First-principles data

Compound & Space group & experimental value & Method & Result \\
\hline
C$_{12}$H$_{17}$NOZn & No. 2 & - & r2SCAN+rVV10 shifted to the HSE06 gap & refractive index at 589 nm (at 54° from b) 1.61; refractive index at 589 nm (at 36° from a) 1.96; refractive index at 589 nm (at 39° from b) 2.28 \\
AlPO4·2H2O & P21/c & refractive index 1.558 (metavariscite, single crystal, at 589 nm, middle principal value) & r2SCAN shifted to the HSE06 gap & refractive index at 589 nm (perpendicular to the ab plane) 1.54; refractive index at 589 nm (along b) 1.56; refractive index at 589 nm (along a) 1.58 \\
GaBr$_{2}$ & No. 52 & - & r2SCAN+rVV10 shifted to the HSE06 gap & refractive index at 589 nm (along a) 2.13; refractive index at 589 nm (along b) 2.09; refractive index at 589 nm (along c) 2.09 \\
Al$_{2}$Cu$_{2}$Te$_{3}$Se & No. 5 & - & r2SCAN+rVV10 shifted to the HSE06 gap & refractive index at 589 nm (along b) 3.08; refractive index at 589 nm (nearly perpendicular to the ab plane) 3.10; refractive index at 589 nm (at 8° from a) 3.13 \\
Cd$_{2}$Ba$_{3}$Li$_{2}$As$_{4}$ & No. 164 & - & r2SCAN+rVV10 shifted to the HSE06 gap & refractive index at 589 nm (across c) 3.79; refractive index at 589 nm (along c) 3.70 \\
AcO$_{2}$H$_{2}$Br & No. 11 & - & r2SCAN shifted to the HSE06 gap & refractive index at 589 nm (nearly perpendicular to the bc plane) 1.85; refractive index at 589 nm (along b) 1.87; refractive index at 589 nm (at 7° from c) 1.88 \\
C$_{4}$H$_{4}$O$_{2}$N$_{2}$ & No. 14 & - & r2SCAN+rVV10 shifted to the HSE06 gap & refractive index at 589 nm (at 39° from a) 1.56; refractive index at 589 nm (along b) 2.21; refractive index at 589 nm (at 41° from c) 2.64 \\
Ac$_{3}$PmRb$_{4}$O$_{8}$ & No. 166 & - & r2SCAN shifted to the HSE06 gap & refractive index at 589 nm (across c) 1.91; refractive index at 589 nm (along c) 1.83 \\
TaCuO$_{3}$ & No. 62 & - & r2SCAN shifted to the HSE06 gap & refractive index at 589 nm (along a) 2.98; refractive index at 589 nm (along b) 2.81; refractive index at 589 nm (along c) 3.01 \\
Fe$_{4}$CaRaO$_{8}$ & No. 162 & - & r2SCAN+U shifted to the HSE06 gap & refractive index at 589 nm (across c) 2.04; refractive index at 589 nm (along c) 2.08 \\
Ga$_{4}$HgP$_{4}$Se & No. 160 & - & r2SCAN shifted to the HSE06 gap & refractive index at 589 nm (across c) 3.37; refractive index at 589 nm (along c) 3.54 \\
C$_{11}$H$_{19}$N$_{3}$O$_{6}$ & No. 2 & - & r2SCAN+rVV10 shifted to the HSE06 gap & refractive index at 589 nm (at 11° from b) 1.51; refractive index at 589 nm (nearly perpendicular to the ab plane) 1.74; refractive index at 589 nm (at 29° from a) 1.77 \\